transition-state theory on r2SCAN+rVV10 predicts that the reaction [C4H10O3P]H* + Hf(NMe2)4 → [C4H10O3P]Hf(NMe2)3* + HNMe2 (Hf(NMe2)4 = tetrakis(dimethylamido)hafnium) at a full inhibitor layer of butylphosphonic acid (bound by BuPO3H2 + OH* → PC4H10O3* + H2O; 3.3 per nm²) on amorphous HfO2 with 6.7 OH per nm² (1.19 nm² cell, gas at 10 Pa) (remark: not checked against measurements; from a constrained structure, not a true saddle; one patch of a glass that a learned potential made; the separated products may be too high; the top may be a constrained point on the way into the layer; with estimated vibrations) has a log10 of the net turnover frequency in s⁻¹ at 150 °C, neglecting competing reactions of -3.6, a log10 of the net turnover frequency in s⁻¹ at 250 °C, neglecting competing reactions of -4.4 and a log10 of the net turnover frequency in s⁻¹ at 350 °C, neglecting competing reactions of -4.9.

transition-state theory on optB88-vdW//r2SCAN+rVV10 predicts that the reaction [C2H3O2]* + RuCp2 → C5H5* + [C2H3O2]Ru(C5H5) (RuCp2 = bis(cyclopentadienyl)ruthenium) at a full inhibitor layer of acetic acid (bound by AcOH + OH* → C2H3O2* + H2O; 0.7 per nm²) on amorphous SiO2 with a methylated surface, used as a model of SiOCH, having 2.8 Si-CH3 and 1.4 OH per square nanometer (at a gas pressure of 10 Pa, in a 1.45 nm² simulation cell) (remark: not checked against measurements; a higher saddle may lie on the way; from a constrained structure, not a true saddle; one patch of a glass that a learned potential made; the by-product is still bonded; the slab may have a lower form; with estimated vibrations) has a log10 of the net turnover frequency in s⁻¹ at 150 °C, neglecting competing reactions of -33.3, a log10 of the net turnover frequency in s⁻¹ at 250 °C, neglecting competing reactions of -27.0 and a log10 of the net turnover frequency in s⁻¹ at 350 °C, neglecting competing reactions of -22.7.

transition-state theory on rev-vdW-DF2//r2SCAN+rVV10 predicts that the reaction Mo(CO)6 → MoC6O6(NH2)* (in which the surface's Si-N bond parts, with what it took from the surface in brackets) at a full inhibitor layer of benzenethiol (bound by PhSH + NH2* → C6H5S* + NH3; 3.4 per nm²) on a-Si3N4 with 4.3 NH2/nm² and 4.3 NH/nm² (at a gas pressure of 10 Pa, in a 1.16 nm² simulation cell) (remark: not checked against measurements; its edge-sharing tetrahedra may be unusually reactive; one patch of a glass that a learned potential made; the slab has a lower form; with estimated vibrations) has a log10 of the net turnover frequency in s⁻¹ at 150 °C, neglecting competing reactions of -32.2, a log10 of the net turnover frequency in s⁻¹ at 250 °C, neglecting competing reactions of -26.1 and a log10 of the net turnover frequency in s⁻¹ at 350 °C, neglecting competing reactions of -22.1.

transition-state theory on optB88-vdW//r2SCAN+rVV10 gives the reaction Mo(CO)6 → Mo(CO)5* + CO at a full inhibitor layer of trichloro(propyl)silane (bound by Si(nPr)Cl3 + H* → SiC3H7Cl2* + HCl; 2.7 per nm²) on a-Al2O3 with an OH site density of 7.2 sites/nm² (at a gas pressure of 10 Pa, in a 1.11 nm² simulation cell) (remark: not checked against measurements; a higher saddle may lie on the way; one patch of a glass that a learned potential made; the slab has a lower form; with estimated vibrations) a log10 of the net turnover frequency in s⁻¹ at 150 °C, neglecting competing reactions of -31.3, a log10 of the net turnover frequency in s⁻¹ at 250 °C, neglecting competing reactions of -25.4 and a log10 of the net turnover frequency in s⁻¹ at 350 °C, neglecting competing reactions of -21.4.

transition-state theory on rev-vdW-DF2//r2SCAN+rVV10 predicts that the reaction FC6H4NH2 → C6H5FN* + H* (by N-H scission) on bare Ru(0001) (1.01 nm² cell, gas at 10 Pa) (remark: this method missed its lab check on sticking probabilities; assumes that the H is carried off; with estimated vibrations) has a log10 of the net turnover frequency in s⁻¹ at 150 °C, neglecting competing reactions of 3.9, a log10 of the net turnover frequency in s⁻¹ at 250 °C, neglecting competing reactions of 4.3, a log10 of the net turnover frequency in s⁻¹ at 350 °C, neglecting competing reactions of 4.3 and a log10 of the net turnover frequency in s⁻¹ at 450 °C, neglecting competing reactions of 4.3.

transition-state theory on r2SCAN+rVV10 gives the reaction InMe3 → InCH3* + CH3* + CH3* (in which further bonds part too; InMe3 = trimethylindium) on bare Mo(110) (1.12 nm² cell, gas at 10 Pa) (remark: this method missed its lab check on sticking probabilities; an upper limit; no saddle was found; other bonds change too) a log10 of the net turnover frequency in s⁻¹ at 150 °C, neglecting competing reactions of 4.3, a log10 of the net turnover frequency in s⁻¹ at 250 °C, neglecting competing reactions of 4.3, a log10 of the net turnover frequency in s⁻¹ at 350 °C, neglecting competing reactions of 4.2 and a log10 of the net turnover frequency in s⁻¹ at 450 °C, neglecting competing reactions of 4.2.

transition-state theory on rev-vdW-DF2//r2SCAN+rVV10 predicts that the reaction [S]* + MoO2Cl2 → Cl* + [S]MoO2Cl* at a full inhibitor layer of butanethiol (bound by BuSH → C4H9* + S* + ½ H2; 2.7 per nm²) on bare W(110) (1.48 nm² cell, gas at 10 Pa) (remark: not checked against measurements; from a constrained structure, not a true saddle; the adsorbed precursor is ionized, so this holds only at about one per cell; the product can fall back, so it assumes a further step that takes 1 s; the top may be a constrained point on the way into the layer; with estimated vibrations) has a log10 of the net turnover frequency in s⁻¹ at 250 °C, neglecting competing reactions of -9.0, a log10 of the net turnover frequency in s⁻¹ at 400 °C, neglecting competing reactions of -10.2 and a log10 of the net turnover frequency in s⁻¹ at 550 °C, neglecting competing reactions of -10.9.

transition-state theory on HSE06-D3(BJ)//r2SCAN+rVV10 predicts that the reaction O-H* + RuCpEt(CO)2 → O-Ru(C5H5)(CO)2* + C2H6 (RuCpEt(CO)2 = dicarbonyl(cyclopentadienyl)(ethyl)ruthenium) on amorphous WO3 with an OH density of 4.1 nm⁻², as a model of native W oxide (at a gas pressure of 10 Pa, in a 1.46 nm² simulation cell) (remark: r2SCAN+rVV10 missed its lab check on sticking probabilities; a lower path may exist; one patch of a glass that a learned potential made) has a log10 of the net turnover frequency in s⁻¹ at 150 °C, neglecting competing reactions of 1.5, a log10 of the net turnover frequency in s⁻¹ at 250 °C, neglecting competing reactions of 1.0, a log10 of the net turnover frequency in s⁻¹ at 350 °C, neglecting competing reactions of 0.7 and a log10 of the net turnover frequency in s⁻¹ at 450 °C, neglecting competing reactions of 0.5.